Computed values

Formula  Symmetry  System  Theory  Calculated smallest direct gap [eV]
Br4 Cl2 In1 Rb1 Sn1  C2, no. 5  (001)-plane biaxial strain: -1.6%  r²SCANh  3.340